Simulation summary

clean surface of InGaZnO4 in the amorphous phase, surface Zn atom (bonded to 3 O, and to N of the adsorbate; 1.7 Å below the adsorbate-free surface's top heavy atom) beside intact adsorbed aniline, adsorbed at an areal density of 0.86/nm²; HSE06 ΔSCF on r2SCAN+rVV10 geometries (remark: its lab check passed, but had no case like this; one small patch, and a learned potential made the glass); ΔBE(Zn 2p3/2) vs. the substrate peak 0.27 eV